First-principles data

CrSbSe (No. 14) was studied in DFT (r2SCAN), where its electron density of states mass equals 3.8 m_e, its effective density of conduction states at 300 K equals 1.8e+20 per cm³, its distance to the next conduction band of its spin equals 0.00 eV, its hole mass equals 0.37 m_e, its hole density of states mass equals 0.71 m_e and its effective density of valence states at 300 K equals 1.5e+19 per cm³.

Sr$_{2}$Li$_{3}$C$_{6}$O$_{6}$N$_{6}$F (No. 176) was studied in DFT (r2SCAN), where its electron density of states mass equals 11 m_e, its effective density of conduction states at 300 K equals 9.8e+20 per cm³, its distance to the next conduction band equals 0.00 eV, its hole mass equals 4.5 m_e, its hole density of states mass equals 8.1 m_e and its effective density of valence states at 300 K equals 5.8e+20 per cm³.

Within DFT (r2SCAN), Sr$_{6}$CaSnB$_{6}$O$_{18}$ (No. 148) is found to have an electron density of states mass of 0.68 m_e, an effective density of conduction states at 300 K of 1.4e+19 per cm³, a distance to the next conduction band of 1.71 eV, a hole mass of 19 m_e, a hole density of states mass of 21 m_e and an effective density of valence states at 300 K of 2.4e+21 per cm³.

Within DFT (r2SCAN), Sn$_{2}$CdMgRb$_{4}$ (No. 12) is found to have an electron density of states mass of 0.71 m_e, an effective density of conduction states at 300 K of 1.5e+19 per cm³, a distance to the next conduction band of 0.24 eV, a hole mass of 1.3 m_e, a hole density of states mass of 1.5 m_e and an effective density of valence states at 300 K of 4.8e+19 per cm³.